{"formula": "Y2Sc2Se3S", "sg": "Pm", "xc": "GGA-PBEsol", "theoretical energy gap [eV]": 0.00}
{"formula": "ScBr₂I", "sg": "C2/m", "case": "pressurized to 2 GPa", "xc": "LDA+SOC", "theoretical energy gap [eV]": 1.31}